scandium bismuth oxide ScBiO3 (C2/m) by DFT-PBEsol => direction-averaged optical dielectric constant 5.837, directionally averaged long-wavelength refractive index 2.416
KCuF2 (I-42d) by PET-MAD-S 1.6+D3(BJ) (machine-learned potential) => ΔHf -1.96 eV/atom